Computed values

ZrTiO4 (P-4m2, No. 115), under 3 GPa pressure / rigid-ion Morse (force field) / lowest ω_opt(Γ) (< 0 if imaginary) -163.0 1/cm
WMoS2Se2 (P-6m2, No. 187) / rev-vdW-DF2 / lowest ω_opt(Γ) (< 0 if imaginary) 25.46 1/cm
hcp Cu / PBE / lowest ω_opt(Γ) (< 0 if imaginary) 107.0 1/cm
HfPtSi (F-43m, No. 216) / PET-MAD-S 1.6+D3(BJ) (machine-learned potential) / lowest ω_opt(Γ) (< 0 if imaginary) 187.9 1/cm
hcp Hf (P63/mmc) / PBE / lowest ω_opt(Γ) (< 0 if imaginary) 82.14 1/cm
MgZnTe2 (R3m, No. 160) / PET-MAD-S 1.6 (machine-learned potential) / lowest ω_opt(Γ) (< 0 if imaginary) 43.28 1/cm
K3IBr2 (P-3m1) / PBE / lowest ω_opt(Γ) (< 0 if imaginary) 43.60 1/cm
FeCoF4 (Cmmm), -2.4% uniaxial strain along [010], other dimensions held / vdW-DF-C09 / lowest ω_opt(Γ) (< 0 if imaginary) -64.11 1/cm
TiNbS4 (P21/c) / PET-OMat-S (machine-learned potential) / lowest ω_opt(Γ) (< 0 if imaginary) 41.39 1/cm
HgZnTe2 (P-4m2, No. 115), -0.75% [110] uniaxial strain / PBE+D4 / lowest ω_opt(Γ) (< 0 if imaginary) -102.0 1/cm
Ga3AlAs4 (P3m1), +3.6% uniaxial strain along [0001] / SevenNet-0+D3(BJ) (machine-learned potential) / lowest ω_opt(Γ) (< 0 if imaginary) 48.58 1/cm
HgS (P6_3mc, No. 186) / SevenNet-l3i5+D3(BJ) (machine-learned potential) / lowest ω_opt(Γ) (< 0 if imaginary) 15.16 1/cm
CrFe4 (C2/m, No. 12) / MEAM (force field) / lowest ω_opt(Γ) (< 0 if imaginary) 135.0 1/cm
monoclinic NaOH (P2_1/m, No. 11) / PBEsol / lowest ω_opt(Γ) (< 0 if imaginary) -373.5 1/cm / average ε_∞ 2.437 / n_∞ (orientational average) 1.561 [experimental value: NaOH (orthorhombic, Cmcm): refractive index = 1.457 (at 589 nm, least principal value)]
Zn2SSe (R3m, No. 160), under 3 GPa pressure / PBE / lowest ω_opt(Γ) (< 0 if imaginary) 59.11 1/cm / average ε_∞ 6.561
MoWS4 (P-6m2, No. 187), under biaxial strain of +1% in the (0001) plane, other dimensions fixed / PBE+D3(BJ) / lowest ω_opt(Γ) (< 0 if imaginary) 31.14 1/cm